DFT results

PW91 gives the (100) facet of HfSnO4 [Cmmm, orthorhombic] (film thickness 13.6 Å) a calculated VBM–CBM gap of 1.46 eV.